Task: estimate the r²SCAN+rVV10 result for a neutral S atom on N's site in clean AlN(11-20) surface (simulation box cross-sectional area: 1.07 nm2) (remark: the reference has a trapped carrier, so it depends on that one's depth).
Answer: change in the cell's outward dipole (with S in the top atomic layer, from the slab with S in the fifth atomic layer) 0.66 e Å, change in the cell's outward dipole (with S in the second atomic layer, from the slab with S in the fifth atomic layer) 0.55 e Å, change in the cell's outward dipole (with S in the third atomic layer, from the slab with S in the fifth atomic layer) 0.38 e Å and change in the cell's outward dipole (with S in the fourth atomic layer, from the slab with S in the fifth atomic layer) 0.17 e Å

Q: What does r²SCAN+rVV10//rev-vdW-DF2 give for the reaction TiCpCl3* → TiCl3* + (Cp)* on Al-terminated Al3Ti(110) precovered with 7.1 CH3 per nm² (slab area 1.4 × 10⁻¹⁴ cm² per cell) (remark: the same calculation in rev-vdW-DF2 missed its lab check on clean surfaces' barriers; the layer has a lower arrangement that the search missed; the program warned about an electronic state; the layer rearranges into a lower form than its reference; the search may have missed a lower arrangement of the layer; the layer is metastable; only an estimate, as no saddle converged; it binds differently on the clean surface; the clean surface's value is doubtful)?
A: The change in apparent activation energy relative to the clean surface, both measured from the gas phase is 3.39 eV.

Q: What does rev-vdW-DF2 give for the reaction Ta(HI)(NH)I4* → Ta(NH)I4* + HI* on N-terminated ε-TaN(10-11) (remark: this method puts whole depositions too far uphill)?
A: The surface reaction energy ΔE, each adsorbate in its own cell is -3.16 eV.

Task: estimate the binary-encounter-Bethe (BEB) theory on G0W0 levels//ωB97X-D3(BJ) result for gaseous MnCl3 (name: manganese trichloride) (remark: not checked against measurements).
Answer: total electron-impact ionization cross section at 12 eV 0.0778 Å², total electron-impact ionization cross section at 15 eV 1.68 Å², total electron-impact ionization cross section at 20 eV 4.88 Å², total electron-impact ionization cross section at 30 eV 9.03 Å², total electron-impact ionization cross section at 50 eV 12.4 Å² and total electron-impact ionization cross section at 70 eV 13.1 Å²